Q: What does ωB97X-D3(BJ) give for the product complex for the gas-phase silylation reaction WOF4 + SiHCl3 → WO(SiCl3)F3 + HF (in the singlet electronic state)?
A: The S_rel (298 K, 1 bar, separated reactants as zero) is -148.5 J/(mol K) and the net charge of the first reactant fragment from Hirshfeld population analysis is -0.14 e.

Q: What does binary-encounter-Bethe (BEB) theory on G0W0 levels//ωB97X-D3(BJ) give for gaseous Ga(MeCp)Me (name: methyl(methylcyclopentadienyl)gallium) (remark: not checked against measurements)?
A: The electron-impact ionisation rate coefficient for Maxwellian electrons at kT = 2 eV is 1.3e-15 m³/s, the electron-impact ionisation rate coefficient for Maxwellian electrons at kT = 3 eV is 7.5e-15 m³/s, the electron-impact ionisation rate coefficient for Maxwellian electrons at kT = 5 eV is 3.8e-14 m³/s and the electron-impact ionisation rate coefficient for Maxwellian electrons at kT = 10 eV is 1.7e-13 m³/s.

Task: estimate the r2SCAN with a full core hole result for a hydroxyl's O at interstitial H (charge +1) in amorphous 1:3:6 indium-gallium-zinc oxide (remark: such values missed their lab check; a learned potential made the glass; some sites aren't minima in HSE06; some sites include a lasting rearrangement of the glass).
Answer: average O K-edge XAS onset for the 3 atoms with 1 In and 1 Zn nearest neighbors (σ_abs = 0.25 Mb, 1 eV broadening, calibrated against the measured peak of ZnO) 533.10 eV, average O K-edge XAS onset for the 6 atoms with 1 In and 2 Zn nearest neighbors (σ_abs = 0.25 Mb, 1 eV broadening, calibrated against the measured peak of ZnO) 533.39 eV, O K-edge XAS onset energy averaged over the 8 sites coordinated by 3 Zn (at a cross section of 0.25 Mb, broadened by 1 eV, aligned to the experimental ZnO peak) 533.83 eV, normalized first moment of the O K-edge absorption spectrum over 528–548 eV (1 eV broadening, calibrated to the measured ZnO peak, 31-site average) 539.51 eV, center of gravity of the O K-edge absorption spectrum between 528 and 548 eV (broadened by 1 eV, calibrated against the measured peak of ZnO, lowest of 31 sites) 539.03 eV and normalized first moment of the O K-edge XAS over 528–548 eV (1 eV broadening, energy axis aligned to the experimental ZnO peak, highest of 31 sites) 539.90 eV

Task: estimate the PBEsol (partly with r2SCAN force constants) + T-matrix result for Ti_i in 4H-SiC (4H polytype, charge state +2, spin S = 2/2) (remark: not checked against measurements; the defect's scattering is probably a little low; a charged defect's resonance can depend on the cell's size; leaves out scattering by the defect's spin or reorientation; from a small supercell, whose images affect the defect strongly; the force constants are rough).
Answer: ν_res, lowest resonant scattering frequency of phonons, sharp or broad, from phase shifts 6.0 THz